Task: estimate the GGA-PBEsol result for the tantalum ruthenium arsenide TaRuAs [F$\bar{4}$3m] (+3% biaxial strain in the (111) plane).
Answer: cell volume per atom 17.7 A^3/atom